DFT results

Crystal & Case & Theory & Remark & Electron barrier height for polarization directed away from the interface [eV] & Conduction-band offset from the electrode Fermi level (P toward the interface) [eV] & Hole SBH at the interface on the tail side of the polarization vector [eV] & Hole injection barrier at the electrode to which the polarization points [eV] \\
\hline
a shorted capacitor of polar (Pca21) HfO2 (111) between Ru(0001) electrodes & 6 cation planes thick, hcp Ru strained to fit the film, abrupt single-domain model, polarization counted from cubic fluorite, with 1/2 N added for each outermost cation at its top interface, polarized toward the top interface & PBEsol with a finer k-mesh on r2SCAN+rVV10 geometries & the same calculation in HSE06 missed its lab check & 1.88 & 2.22 & 2.52 & 2.18 \\